First-principles data

With HSE06, we obtain for BaCaSb (100) (P4/nmm, #129) (9.9 Å thick) (remark: doubtful: it includes the strain energy of another functional's geometry) a surface energy of 0.38 J/m².
Calculations on neutral interstitial Si (Si_i) in SrRh4Si3 (P4/mmm, #123) (32-atom host supercell) with r2SCAN yield a density of states within about 0.4 eV of the Fermi level of 0.320 states/eV per atom.
Calculations on a neutral Cu-on-Rh antisite (CuRh) in ScRhCuSi2 (I-4m2, #119) (25-atom cell, μ_i = μ_i(pure element)) with SevenNet-0 (machine-learned potential) yield a defect formation energy of 1.30 eV.
Calculations on a neutral Cu-site vacancy (VCu) (next to 6 Al and 3 Y) in YCuAl (P-62m, #189) (27-atom host supercell) with HSE06 yield a density of states within about 0.4 eV of the Fermi level of 0.448 states/eV per atom.
With r2SCAN, we obtain for a substitutional Fe impurity at the Co site (FeCo) in ScCoIn5 (P4/mmm, #123) (site fraction 1/4) (remark: doubtful) a lattice constant a of 4.500 Å, a lattice constant c of 7.316 Å, a mean distance from the doped site to its 8 nearest neighbours of 2.703 Å and a change in volume per atom of 1.102 %.
Calculations on a neutral Te-site vacancy (v_Te) (site 2 of 8) in WMo2VTe8 (P3m1, #156) (36-atom host supercell) with BEEF-vdW yield a theoretical gap between filled and empty levels of 0.000 eV.
Calculations on CsAuF6 (R-3, #148) with HSE06 yield a volume of 19.4 Å³ per atom.
With LDA, we obtain for PdNiSn (P21/m, #11) a density of states within about 0.2 eV of the Fermi level of 0.397 states/eV per atom.
With EV93, we obtain for PtNi8 (101) (I4/mmm, #139) (12.8 Å thick) a net moment of 0.65 μB per atom.
With r2SCAN, we obtain for Fe substituting for In (9-fold site) in La5In3O (Fmmm) (1 in 12) (remark: doubtful: the result may have an error that comes from the set-up or the analysis) a mean distance from the doped site to its 9 nearest neighbours of 3.149 Å.
With LDA, we obtain for a neutral K vacancy in KBaSb (P31m) (27-atom cell) (remark: doubtful: the moment doesn't fit the electron count, so bands are partly filled on this k-mesh) a theoretical widest gap near the Fermi level of 0.611 eV and a theoretical gap between filled and empty levels of 0.000 eV.
Calculations on a thin film exposing the (110) face of HfTiCu (thickness t ≈ 11 Å) with PBEsol yield a lattice constant a of 4.297 Å, a lattice constant b of 10.68 Å, a mean distance to the nearest neighbour of 2.612 Å and a height between the outermost atoms of 8.543 Å.
Calculations on M'-type YbTaO4 (010) (16.0 Å thick) with HSE06 (remark: 4f levels left out) yield a theoretical band gap of 5.73 eV.
With HSE06, we obtain for a substitutional Se impurity at the O site (SeO) (site 1 of 3) in keatite (SiO2) (site fraction 1/24) a lattice constant a of 7.497 Å, a lattice constant c of 9.182 Å, a mean distance from the doped site to its 2 nearest neighbours of 2.234 Å and a change in volume per atom of 0.915 %.
Calculations on BaFe2Si2 (101) (I4/mmm, #139) (11.4 Å thick) with HISS yield a work function of 3.92 eV.
Calculations on CoNi2Al2 (001) (I4/mmm, #139) (7.2 Å thick) with HSE06 yield a work function of 4.77 eV.